Calculated properties

| Crystal | Symmetry | Theory | Energy relative to the C2/m structure [meV/atom] |
|---|---|---|---|
| Ge2Si | I4/mmm | PET-OMAD-S (machine-learned potential) | 328.2 |